We ran r2SCAN+rVV10 on the band of the symmetric C-H stretch of CH3 bonded to Al (2 modes per cell) at the reacting site after the step Hf-O-H* + AlMe3 → Hf-O-AlMe2* + CH4 (earlier: HfCl4 binds at O-H and loses Cl as HCl, then H2O replaces the grafted group's Cl with OH, releasing HCl (three times)) on alpha-cristobalite SiO2 (101) surface carrying 4.9 × 10¹⁴ single silanols/cm² (in-plane cell area of 1.6 nm²) (remark: such values missed their lab check in r2SCAN+rVV10; the product may have lower forms) and found that its harmonic wavenumber (intensity-weighted mean) is 2987 cm-1, its anharmonic wavenumber (Morse estimate) is 2858 cm-1 and its harmonic wavenumber with D in place of H is 2144 cm-1.

When SiH3Cl* dissociation to SiH2Cl* and H* on the Ni/Si-terminated NiSi(111) surface at a preadsorbed CO coverage of 8.6 nm⁻² (in-plane cell area 1.16 nm²) is calculated with RPBE//rev-vdW-DF2 (remark: the surface itself rearranges; the clean surface's value is doubtful; it binds differently on the clean surface), the energy of the transition state less that on the clean surface, both relative to the gas is 1.31 eV.

When wurtzite GaN with Ca on 18.8% of the cation sites and compensating vacancies on 6.25% of the N sites (stress-free, one quasi-random Ga39Ca9N45 cell) is calculated with DFT-r2SCAN (remark: not checked against measurements), the lattice constant a is 3.287 Å and the lattice constant c is 5.291 Å.

When the reaction HCOOH* → CHOH* + O* on Ru(0001) precovered with 1.3 cod per nm² (1.59 nm² cell, cod: 1,5-cyclooctadiene) is calculated with optB88-vdW//rev-vdW-DF2 (remark: the same calculation in rev-vdW-DF2 missed its lab check on clean surfaces' barriers; an adsorbed state may be short-lived), the reverse activation barrier from the separately adsorbed products is 1.18 eV.

When SiCl3I adsorbed on Co/Si-terminated CoSi2(110) is calculated with r2SCAN+rVV10//rev-vdW-DF2 (remark: the same calculation in rev-vdW-DF2 missed its lab check on binding energies), the harmonic free energy of adsorption at 10 Pa (200 °C) is 0.47 eV, the harmonic free energy of adsorption at 10 Pa (300 °C) is 0.73 eV and the harmonic free energy of adsorption at 10 Pa (400 °C) is 0.98 eV.

When an H atom (neighbours Ga at 1.54 Å (which has 3 O), Zn at 2.20 Å (4 O); nearest O at 2.65 and 2.67 Å) at an O vacancy holding two H (charge 0; as two H on metals; the missing O was bonded to 2 Ga and 1 Zn; nearest metals Ga at 1.7 Å, Zn at 2.6 Å, Ga at 2.6 Å, Ga at 3.1 Å and Ga at 3.1 Å) in amorphous indium gallium zinc oxide with an atomic ratio of In:Ga:Zn = 1:2:1 is calculated with LAK on r2SCAN geometries (remark: such values missed their lab check, which had only other elements; a learned potential made the glass; includes a lasting rearrangement of the glass), the quadrupole coupling C_Q of ²H is 0.090 MHz and the field-gradient asymmetry η is 0.06.

We ran rev-vdW-DF2 on SiHI3* decomposition to SiI3* + H* on the Si termination of C49-TiSi2(021) in the a < c < b cell setting (remark: not checked against measurements; the surface itself rearranges; an adsorbate has partly split) and found that its reaction energy (each species adsorbed separately) is -1.31 eV.

When gaseous Ge(vinyl)3 (name: trivinylgermanium) is calculated with binary-encounter-Bethe (BEB) theory on G0W0 levels//ωB97X-D3(BJ) (remark: not checked against measurements), the electron-impact ionization rate coefficient (Maxwellian electrons, kT = 2 eV) is 1e-15 m³/s, the electron-impact ionization rate coefficient (Maxwellian electrons, kT = 3 eV) is 6.2e-15 m³/s, the electron-impact ionization rate coefficient (Maxwellian electrons, kT = 5 eV) is 3.4e-14 m³/s and the electron-impact ionization rate coefficient (Maxwellian electrons, kT = 10 eV) is 1.5e-13 m³/s.